Calculated properties

An Al atom (bonded to 3 Cl, and to 2 N of the surface) of intact adsorbed AlCl3 on β-Si3N4(10-10) with 4.5 NH2 and 4.5 NH per nm² (coverage 0.76 per nm²) was studied in PBEsol ΔSCF on r2SCAN+rVV10 geometries (remark: its lab check passed, but had no case like this; its calibration, in a metal, may not carry over), where its Al 2p3/2 binding energy (referenced to the vacuum level of the adsorbate-free surface, calibrated to one measured line) equals 78.54 eV.